Simulation summary

Ba<sub>3</sub>WO<sub>6</sub> in Fm-3m
functional: DFT-HSE06
net magnetization: 0.00 μB/atom

YIn<sub>7</sub>Se<sub>20</sub> in Cm
functional: r2SCAN+rVV10
net magnetization: 0.00 μB/atom

Nb<sub>3</sub>Cr<sub>3</sub>N in Fd-3m
functional: DFT-PBEsol
net magnetization: 0.00 μB/atom

Ag<sub>16</sub>GaAl<sub>15</sub>Se<sub>8</sub>S<sub>24</sub> in P1
functional: r2SCANh
net magnetization: 0.00 μB/atom

monoclinic double perovskite La<sub>2</sub>MgHfO<sub>6</sub>
functional: DFT-HSE06
net magnetization: 0.00 μB/atom

BaPbTi2O6 in P4mm
functional: DFT-HSE06
net magnetization: 0.00 μB/atom

NdTm<sub>3</sub>S<sub>6</sub> in P2<sub>1</sub>/m
functional: DFT-r2SCAN
remark: 4f moments left out
net magnetization: 0.00 μB/atom

ZrPd<sub>5</sub>Si in P4/mmm
functional: DFT-r2SCAN
net magnetization: 0.00 μB/atom